Calculated properties

an O vacancy near the interface of amorphous HfO2 on amorphous In3GaZn2O8, 2.9 Å into the amorphous In3GaZn2O8 from interface 1, at a site bonded to 2 Ga + 2 In
functional: HISS
remark: one site in one model; shallow levels aren't counted; includes a wider rearrangement of the stack; a lower structure may be missing
stable charge state at the a-In3GaZn2O8 VBM: 2 e
stable charge state at the CBM of amorphous In3GaZn2O8: 0.00 e

an O vacancy near the interface of amorphous Al2O3 on amorphous In3GaZn2O8, 1.4 Å into the amorphous In3GaZn2O8 from interface 2, at a site bonded to 1 Ga + 2 In + 1 Zn
functional: HISS
remark: one site in one model; shallow levels aren't counted; a lower structure may be missing
stable charge state at the a-In3GaZn2O8 VBM: 2 e
stable charge state at the CBM of amorphous In3GaZn2O8: 0.00 e